First-principles data

rhombohedral AlLaO3 in R-3c, No. 167, Ru_La
functional: DFT (r2SCAN)
d_min(Ru–O), q = +1: 1.95 angstrom
displacement of Ru from the lattice site in charge state +1: 0.92 angstrom
d_min(Ru–O), q = 0: 1.98 angstrom
displacement of Ru from the lattice site in charge state 0: 0.91 angstrom
d_min(Ru–O), q = -1: 2.02 angstrom
displacement of Ru from the lattice site in charge state -1: 0.95 angstrom

cubic Dy2O3, Ru_i
functional: DFT (r2SCAN)
d_min(Ru–O), q = -2: 2.02 angstrom

ZrSiO4 in I41/amd, Ru on Si's site
functional: DFT (r2SCAN)
d_min(Ru–O), q = +3: 1.72 angstrom
displacement of Ru from the lattice site in charge state +3: 0.20 angstrom
d_min(Ru–O), q = +2: 1.75 angstrom
displacement of Ru from the lattice site in charge state +2: 0.23 angstrom
d_min(Ru–O), q = -2: 1.95 angstrom
displacement of Ru from the lattice site in charge state -2: 0.01 angstrom

rhombohedral BaTiO3 in R3m, Ru on Ti's site
functional: DD-RSH-CAM
d_min(Ru–O), q = 0: 1.86 angstrom
displacement of Ru from the lattice site in charge state 0: 0.16 angstrom
d_min(Ru–O), q = -1: 2.03 angstrom
displacement of Ru from the lattice site in charge state -1: 0.29 angstrom
d_min(Ru–O), q = -2: 2.14 angstrom
displacement of Ru from the lattice site in charge state -2: 0.16 angstrom